Simulation summary

ZnSb2 in P2_1/c, p-type transport by HSE06 with spin–orbit coupling -> thermopower at 900 K for a doping level of 1e+18 cm⁻³ 425 μV K⁻¹, thermopower at 900 K for a doping level of 1e+19 cm⁻³ 372 μV K⁻¹, thermopower at 900 K for a doping level of 1e+20 cm⁻³ 184 μV K⁻¹, thermopower at 900 K for a doping level of 1e+21 cm⁻³ 51 μV K⁻¹
ZnTa2N4 in Fd-3m, p-type transport by r2SCAN with spin–orbit coupling (remark: The undoped crystal's own electrons and holes change the coefficient by 10 μV/K or more up to 10¹⁸ per cm³ at 600 K and up to 10¹⁹ at 900 K, and the second set's often at heavier doping and lower temperature too. Those values, of which some even have their sign reversed, hang on the gap, and on giving electrons and holes the same relaxation time. r2SCAN usually makes a gap too narrow. HSE06 gives these bands a gap of 1.10 eV) -> thermopower at 900 K for a doping level of 1e+18 cm⁻³ -97 μV K⁻¹, thermopower at 900 K for a doping level of 1e+19 cm⁻³ 368 μV K⁻¹, thermopower at 900 K for a doping level of 1e+20 cm⁻³ 335 μV K⁻¹, thermopower at 900 K for a doping level of 1e+21 cm⁻³ 179 μV K⁻¹
Ag4ZrSe4 in I-42m, n-type conduction by HSE06 with spin–orbit coupling -> thermopower at 900 K for a doping level of 1e+18 cm⁻³ -506 μV K⁻¹, thermopower at 900 K for a doping level of 1e+19 cm⁻³ -311 μV K⁻¹, thermopower at 900 K for a doping level of 1e+20 cm⁻³ -136 μV K⁻¹
InSiSe3 in P-31m, p-type transport by r2SCAN with spin–orbit coupling -> thermopower at 900 K for a doping level of 1e+18 cm⁻³ 744 μV K⁻¹, thermopower at 900 K for a doping level of 1e+19 cm⁻³ 552 μV K⁻¹, thermopower at 900 K for a doping level of 1e+20 cm⁻³ 354 μV K⁻¹, thermopower at 900 K for a doping level of 1e+21 cm⁻³ 163 μV K⁻¹
terbium oxysulfide in P-3m1, p-type transport by r2SCAN with spin–orbit coupling -> thermopower at 900 K for a doping level of 1e+18 cm⁻³ 729 μV K⁻¹, thermopower at 900 K for a doping level of 1e+19 cm⁻³ 531 μV K⁻¹, thermopower at 900 K for a doping level of 1e+20 cm⁻³ 334 μV K⁻¹, thermopower at 900 K for a doping level of 1e+21 cm⁻³ 150 μV K⁻¹
ferroelectric lithium tantalate in R3c, p-type transport by r2SCAN with spin–orbit coupling -> thermopower at 900 K for a doping level of 1e+18 cm⁻³ 901 μV K⁻¹, thermopower at 900 K for a doping level of 1e+19 cm⁻³ 703 μV K⁻¹, thermopower at 900 K for a doping level of 1e+20 cm⁻³ 505 μV K⁻¹, thermopower at 900 K for a doping level of 1e+21 cm⁻³ 309 μV K⁻¹
BaAl2Sb2O7 in R32, n-type conduction by r2SCAN with spin–orbit coupling -> thermopower at 900 K for a doping level of 1e+18 cm⁻³ -703 μV K⁻¹, thermopower at 900 K for a doping level of 1e+19 cm⁻³ -504 μV K⁻¹, thermopower at 900 K for a doping level of 1e+20 cm⁻³ -306 μV K⁻¹, thermopower at 900 K for a doping level of 1e+21 cm⁻³ -112 μV K⁻¹
ThGa2 in P6/mmm, p-type transport by r2SCAN with spin–orbit coupling (remark: The undoped crystal's own electrons and holes change the coefficient by 10 μV/K or more up to 10²¹ per cm³ at 300 K, up to 10²¹ at 600 K and up to 10²¹ at 900 K, and the second set's often at heavier doping and lower temperature too. Those values, of which some even have their sign reversed, hang on the overlap, and on giving electrons and holes the same relaxation time. r2SCAN can close a real gap) -> thermopower at 900 K for a doping level of 1e+18 cm⁻³ -57 μV K⁻¹, thermopower at 900 K for a doping level of 1e+19 cm⁻³ -56 μV K⁻¹, thermopower at 900 K for a doping level of 1e+20 cm⁻³ -53 μV K⁻¹, thermopower at 900 K for a doping level of 1e+21 cm⁻³ 4 μV K⁻¹
cubic barium disilicide, p-type transport by r2SCAN with spin–orbit coupling (remark: The undoped crystal's own electrons and holes change the coefficient by 10 μV/K or more up to 10¹⁸ per cm³ at 300 K, up to 10²⁰ at 600 K and up to 10²⁰ at 900 K, and the second set's often at heavier doping and lower temperature too. Those values hang on the gap, and on giving electrons and holes the same relaxation time. r2SCAN usually makes a gap too narrow. HSE06 gives these bands a gap of 0.36 eV) -> thermopower at 900 K for a doping level of 1e+18 cm⁻³ 102 μV K⁻¹, thermopower at 900 K for a doping level of 1e+19 cm⁻³ 109 μV K⁻¹, thermopower at 900 K for a doping level of 1e+20 cm⁻³ 142 μV K⁻¹, thermopower at 900 K for a doping level of 1e+21 cm⁻³ 66 μV K⁻¹
AgCuHgSnS4 in I-4, n-type conduction by r2SCAN with spin–orbit coupling (remark: The undoped crystal's own electrons and holes change the coefficient by 10 μV/K or more up to 10¹⁸ per cm³ at 300 K, up to 10¹⁹ at 600 K and up to 10¹⁹ at 900 K, and the second set's often at heavier doping and lower temperature too. Those values hang on the gap, and on giving electrons and holes the same relaxation time. r2SCAN usually makes a gap too narrow. HSE06 gives these bands a gap of 0.72 eV) -> thermopower at 900 K for a doping level of 1e+18 cm⁻³ -56 μV K⁻¹, thermopower at 900 K for a doping level of 1e+19 cm⁻³ -74 μV K⁻¹, thermopower at 900 K for a doping level of 1e+20 cm⁻³ -84 μV K⁻¹
magnesium molybdate in I4_1/amd, n-type conduction by HSE06 with spin–orbit coupling -> thermopower at 900 K for a doping level of 1e+18 cm⁻³ -757 μV K⁻¹, thermopower at 900 K for a doping level of 1e+19 cm⁻³ -558 μV K⁻¹, thermopower at 900 K for a doping level of 1e+20 cm⁻³ -364 μV K⁻¹, thermopower at 900 K for a doping level of 1e+21 cm⁻³ -189 μV K⁻¹
Cu2GaAlS4 in I-4, p-type transport by HSE06 with spin–orbit coupling -> thermopower at 900 K for a doping level of 1e+18 cm⁻³ 762 μV K⁻¹, thermopower at 900 K for a doping level of 1e+19 cm⁻³ 564 μV K⁻¹, thermopower at 900 K for a doping level of 1e+20 cm⁻³ 369 μV K⁻¹, thermopower at 900 K for a doping level of 1e+21 cm⁻³ 190 μV K⁻¹
Sr4Al6WO16 in I-43m, n-type conduction by r2SCAN with spin–orbit coupling -> thermopower at 900 K for a doping level of 1e+18 cm⁻³ -563 μV K⁻¹, thermopower at 900 K for a doping level of 1e+19 cm⁻³ -366 μV K⁻¹, thermopower at 900 K for a doping level of 1e+20 cm⁻³ -179 μV K⁻¹, thermopower at 900 K for a doping level of 1e+21 cm⁻³ -44 μV K⁻¹
Ce(AsO4)F in Pnma, p-type transport by r2SCAN with spin–orbit coupling -> thermopower at 900 K for a doping level of 1e+18 cm⁻³ 804 μV K⁻¹, thermopower at 900 K for a doping level of 1e+19 cm⁻³ 606 μV K⁻¹, thermopower at 900 K for a doping level of 1e+20 cm⁻³ 408 μV K⁻¹, thermopower at 900 K for a doping level of 1e+21 cm⁻³ 218 μV K⁻¹
AuAlS2 in R-3m, n-type conduction by r2SCAN with spin–orbit coupling -> thermopower at 900 K for a doping level of 1e+18 cm⁻³ -598 μV K⁻¹, thermopower at 900 K for a doping level of 1e+19 cm⁻³ -401 μV K⁻¹, thermopower at 900 K for a doping level of 1e+20 cm⁻³ -210 μV K⁻¹, thermopower at 900 K for a doping level of 1e+21 cm⁻³ -73 μV K⁻¹
silicon diselenide in P2_1/c, p-type transport by HSE06 with spin–orbit coupling -> thermopower at 900 K for a doping level of 1e+18 cm⁻³ 800 μV K⁻¹, thermopower at 900 K for a doping level of 1e+19 cm⁻³ 602 μV K⁻¹, thermopower at 900 K for a doping level of 1e+20 cm⁻³ 404 μV K⁻¹, thermopower at 900 K for a doping level of 1e+21 cm⁻³ 205 μV K⁻¹
La2O2(O2) in C2/m, n-type conduction by r2SCAN with spin–orbit coupling -> thermopower at 900 K for a doping level of 1e+18 cm⁻³ -782 μV K⁻¹, thermopower at 900 K for a doping level of 1e+19 cm⁻³ -584 μV K⁻¹, thermopower at 900 K for a doping level of 1e+20 cm⁻³ -387 μV K⁻¹, thermopower at 900 K for a doping level of 1e+21 cm⁻³ -196 μV K⁻¹
Ca3Si9B36C in R3m, electrons by HSE06 with spin–orbit coupling -> thermopower at 900 K for a doping level of 1e+18 cm⁻³ -600 μV K⁻¹, thermopower at 900 K for a doping level of 1e+19 cm⁻³ -402 μV K⁻¹, thermopower at 900 K for a doping level of 1e+20 cm⁻³ -210 μV K⁻¹, thermopower at 900 K for a doping level of 1e+21 cm⁻³ -77 μV K⁻¹
cesium hexafluorosilicate in Fm-3m, p-type transport by r2SCAN with spin–orbit coupling (remark: The holes are so heavy that they may hop rather than move in bands, which the calculation assumes) -> thermopower at 900 K for a doping level of 1e+18 cm⁻³ 913 μV K⁻¹, thermopower at 900 K for a doping level of 1e+19 cm⁻³ 716 μV K⁻¹, thermopower at 900 K for a doping level of 1e+20 cm⁻³ 518 μV K⁻¹, thermopower at 900 K for a doping level of 1e+21 cm⁻³ 318 μV K⁻¹
B2AsP in I-42d, p-type transport by HSE06 with spin–orbit coupling -> thermopower at 900 K for a doping level of 1e+18 cm⁻³ 644 μV K⁻¹, thermopower at 900 K for a doping level of 1e+19 cm⁻³ 446 μV K⁻¹, thermopower at 900 K for a doping level of 1e+20 cm⁻³ 256 μV K⁻¹, thermopower at 900 K for a doping level of 1e+21 cm⁻³ 98 μV K⁻¹
BaMg2Ge2 in I4/mmm, electrons by HSE06 with spin–orbit coupling -> thermopower at 900 K for a doping level of 1e+18 cm⁻³ -15 μV K⁻¹, thermopower at 900 K for a doping level of 1e+19 cm⁻³ -15 μV K⁻¹, thermopower at 900 K for a doping level of 1e+20 cm⁻³ -21 μV K⁻¹, thermopower at 900 K for a doping level of 1e+21 cm⁻³ -68 μV K⁻¹
Bi2In2Se5 in P-3m1, n-type conduction by HSE06 with spin–orbit coupling -> thermopower at 900 K for a doping level of 1e+18 cm⁻³ 8 μV K⁻¹, thermopower at 900 K for a doping level of 1e+19 cm⁻³ 8 μV K⁻¹, thermopower at 900 K for a doping level of 1e+20 cm⁻³ 5 μV K⁻¹, thermopower at 900 K for a doping level of 1e+21 cm⁻³ -29 μV K⁻¹
Sr(SCN)2 in C2/c, electrons by HSE06 with spin–orbit coupling -> thermopower at 900 K for a doping level of 1e+18 cm⁻³ -790 μV K⁻¹, thermopower at 900 K for a doping level of 1e+19 cm⁻³ -592 μV K⁻¹, thermopower at 900 K for a doping level of 1e+20 cm⁻³ -394 μV K⁻¹, thermopower at 900 K for a doping level of 1e+21 cm⁻³ -193 μV K⁻¹
TbSF in P4/nmm, holes by DFT-HSE06 -> thermopower at 900 K for a doping level of 1e+18 cm⁻³ 701 μV K⁻¹, thermopower at 900 K for a doping level of 1e+19 cm⁻³ 503 μV K⁻¹, thermopower at 900 K for a doping level of 1e+20 cm⁻³ 307 μV K⁻¹, thermopower at 900 K for a doping level of 1e+21 cm⁻³ 134 μV K⁻¹
MgTiTeO6 in P-31c, n-type conduction by r2SCAN with spin–orbit coupling -> thermopower at 900 K for a doping level of 1e+18 cm⁻³ -717 μV K⁻¹, thermopower at 900 K for a doping level of 1e+19 cm⁻³ -519 μV K⁻¹, thermopower at 900 K for a doping level of 1e+20 cm⁻³ -324 μV K⁻¹, thermopower at 900 K for a doping level of 1e+21 cm⁻³ -151 μV K⁻¹
LiMgAs in F-43m, holes by HSE06 with spin–orbit coupling -> thermopower at 900 K for a doping level of 1e+18 cm⁻³ 698 μV K⁻¹, thermopower at 900 K for a doping level of 1e+19 cm⁻³ 501 μV K⁻¹, thermopower at 900 K for a doping level of 1e+20 cm⁻³ 308 μV K⁻¹, thermopower at 900 K for a doping level of 1e+21 cm⁻³ 145 μV K⁻¹
SrAl2Se4 in Cccm, n-type conduction by r2SCAN with spin–orbit coupling -> thermopower at 900 K for a doping level of 1e+18 cm⁻³ -681 μV K⁻¹, thermopower at 900 K for a doping level of 1e+19 cm⁻³ -484 μV K⁻¹, thermopower at 900 K for a doping level of 1e+20 cm⁻³ -292 μV K⁻¹, thermopower at 900 K for a doping level of 1e+21 cm⁻³ -124 μV K⁻¹
CaTi2O5 in C2, p-type transport by r2SCAN with spin–orbit coupling (remark: The holes are so heavy that they may hop rather than move in bands, which the calculation assumes) -> thermopower at 900 K for a doping level of 1e+18 cm⁻³ 763 μV K⁻¹, thermopower at 900 K for a doping level of 1e+19 cm⁻³ 565 μV K⁻¹, thermopower at 900 K for a doping level of 1e+20 cm⁻³ 366 μV K⁻¹, thermopower at 900 K for a doping level of 1e+21 cm⁻³ 160 μV K⁻¹
gallium telluride in R3m, p-type transport by r2SCAN with spin–orbit coupling (remark: The undoped crystal's own electrons and holes change the coefficient by 10 μV/K or more up to 10¹⁸ per cm³ at 600 K and up to 10¹⁹ at 900 K, and the second set's often at heavier doping and lower temperature too. Those values hang on the gap, and on giving electrons and holes the same relaxation time. r2SCAN usually makes a gap too narrow. HSE06 gives these bands a gap of 0.87 eV) -> thermopower at 900 K for a doping level of 1e+18 cm⁻³ 70 μV K⁻¹, thermopower at 900 K for a doping level of 1e+19 cm⁻³ 292 μV K⁻¹, thermopower at 900 K for a doping level of 1e+20 cm⁻³ 146 μV K⁻¹
Cu2ZrTeSe2 in C2/m, p-type transport by r2SCAN with spin–orbit coupling (remark: The undoped crystal's own electrons and holes change the coefficient by 10 μV/K or more up to 10¹⁸ per cm³ at 300 K, up to 10¹⁹ at 600 K and up to 10²⁰ at 900 K, and the second set's often at heavier doping and lower temperature too. Those values hang on the gap, and on giving electrons and holes the same relaxation time. r2SCAN usually makes a gap too narrow. HSE06 gives these bands a gap of 0.57 eV) -> thermopower at 900 K for a doping level of 1e+18 cm⁻³ 83 μV K⁻¹, thermopower at 900 K for a doping level of 1e+19 cm⁻³ 113 μV K⁻¹, thermopower at 900 K for a doping level of 1e+20 cm⁻³ 138 μV K⁻¹, thermopower at 900 K for a doping level of 1e+21 cm⁻³ 54 μV K⁻¹
Ca2ZrSi4O12 in P2_1/m, p-type transport by r2SCAN with spin–orbit coupling -> thermopower at 900 K for a doping level of 1e+18 cm⁻³ 805 μV K⁻¹, thermopower at 900 K for a doping level of 1e+19 cm⁻³ 606 μV K⁻¹, thermopower at 900 K for a doping level of 1e+20 cm⁻³ 408 μV K⁻¹, thermopower at 900 K for a doping level of 1e+21 cm⁻³ 212 μV K⁻¹
GeAsSe in Pnna, n-type conduction by r2SCAN with spin–orbit coupling -> thermopower at 900 K for a doping level of 1e+18 cm⁻³ -700 μV K⁻¹, thermopower at 900 K for a doping level of 1e+19 cm⁻³ -502 μV K⁻¹, thermopower at 900 K for a doping level of 1e+20 cm⁻³ -306 μV K⁻¹, thermopower at 900 K for a doping level of 1e+21 cm⁻³ -121 μV K⁻¹